Calculated properties

Ag3NbSe2Te2 [Cmm2] was studied in r2SCAN+SOC, where its valence-band spin-splitting energy equals 18 meV, its k-linear spin-splitting coefficient of the valence band equals 0.32 eV Å and its CB spin splitting equals 0.00 meV.
the scandium nickel germanide ScNi4Ge2 [P42/mnm] was studied in r²SCAN, where its shear modulus equals 60.4 GPa, its elastic modulus equals 162 GPa, its Poisson's ratio (μ) equals 0.34, its density ρ equals 7.64 g cm⁻³, its bulk modulus equals 164 GPa and its universal anisotropy equals 0.88.